{"compound": "Pd adatom on bare InP(110)", "method": "DFT (PBEsol)", "remark": "the same calculation in r2SCAN+rVV10 missed its lab check on metal adatoms; the adatom is metastable, as it's lower once it enters or rearranges the surface; it lies within the top layers, so is no ordinary adatom", "energy change on adsorbing an isolated atom on the surface (negative if bound) [eV]": -4.014}
{"compound": "lone Nb ad-atom on W(110)", "method": "RPBE", "remark": "the same calculation in r2SCAN+rVV10 missed its lab check on metal adatoms", "energy change on adsorbing an isolated atom on the surface (negative if bound) [eV]": -6.073}